Simulation summary

With r²SCAN+rVV10, we obtain for CMo2 in P-3m1 (-1.5% biaxial strain in the (10-10) plane) a density of states within about 0.2 eV of the Fermi level of 0.445 states/eV per atom, a mean Fermi velocity of 6.736 10⁵ m/s, an energy relative to the unstrained cell of 10.49 meV/atom and a mean in-plane stress, positive in tension of -9.239 GPa.
Calculations on γ′-Co3Ta ((111)-plane biaxial strain: +2.4%) with DFT-PBEsol yield a density of states within about 0.2 eV of the Fermi level of 1.056 states/eV per atom, a mean Fermi velocity of 2.403 10⁵ m/s, an energy relative to the unstrained cell of 23.04 meV/atom and a mean in-plane stress, positive in tension of 12.53 GPa.
Calculations on rhombohedral ordered SrS0.5Te0.5 in R-3m, No. 166 (fixed Ca2STe cell) with LC-ωPBE yield a calculated smallest direct gap of 7.419 eV.
Calculations on tetragonal ZnCaPN in P4/nmm, No. 129 (fixed CaNiPN cell) with DFT-r2SCAN yield a calculated band gap of 0.00 eV.
With AM05+U+SOC, we obtain for rhombohedral GaGd3O6 in R3, No. 146 (remark: doubtful) a hole mass (harmonic mean over directions) of 2.185 m_e.
Calculations on ScAlN2 in P3m1 with MS0 yield a volume of 12.5 Å³ per atom.
Calculations on SrTlO6I in P312 with r²SCAN+D3(BJ)-ATM yield a formation energy of -1.28 eV per atom.
Calculations on Rb2CdGeS4 in I-4 with DFT-HSE06 yield a calculated band gap of 3.29 eV.